DFT results

Crystal	System	Functional	Remark	sum of the two in-plane components of the infrared intensity per cell [km/mol]
low-cristobalite SiO2(101) (single-silanol coverage: 4.9 nm⁻²)	band of the O-H stretch of weakly hydrogen-bonded OH bonded to Si (one mode per cell) at the reacting site before the step Al-O-H* + Hf(NMe2)4 → Al-O-Hf(NMe2)3* + HNMe2 (earlier: AlMe3 monomer binds at O-H and loses Me as CH4, then H2O replaces the grafted group's Me with OH, releasing CH4 (twice)), lateral cell size 1.6 nm²	DFT (PBEsol)	not checked against measurements; rough, from few k-points	81